Computed values

According to rev-vdW-DF2, CH3CHCHC on N/Ti-terminated TiN(100) has a nearest surface N distance from adsorbate C of 1.42 angstrom, a nearest surface Ti distance from adsorbate C of 2.11 angstrom, a longest C-C bond length in the adsorbate of 1.52 angstrom and a d_max(C-H) within the adsorbate of 1.11 angstrom.